First-principles data

HfO2 in P42/nmc by PET-OMAD-S (machine-learned potential) -> energy relative to the P21/c structure 44.21 meV/atom